Computed values

trigonal MnZrN2 (P3m1) by HSE06 -> computed minimum vertical gap between the valence and conduction bands 2.31 eV
cubic perfluoromethane (I-43m) by HSE06 -> computed bandgap energy 11.55 eV
ZnGaSi2P4 (C2) by r2SCAN+rVV10 -> volume 19.2 Å³/atom
tetragonal LaCrCoSi2 (P4/nmm), (001) facet by PBEsol -> surface energy σ 1.59 J/m²